Simulation summary

r2SCAN predicts that a Zn atom (bonded to 4 O; to 5 O without the defect; 2.29 Å from the defect) at an O vacancy holding one H (charge +1; as H on metal; the missing O was bonded to 1 In, 1 Ga and 2 Zn; nearest metals Zn at 2.1 Å, Ga at 2.1 Å, In at 2.1 Å, Zn at 2.3 Å and Zn at 3.3 Å) in amorphous InGaZnO4 (remark: not checked against measurements; a learned potential made the glass; without the cell's charged background, about 0.2 eV higher per unit of positive charge; with the core hole its sign may differ) has an initial-state Zn 1s core-level shift (CLS) from the mean Zn binding energy in the defect-free film of -0.21 eV and an initial-state chemical shift of the Zn 1s XPS binding energy from the same atom's defect-free value of 0.21 eV.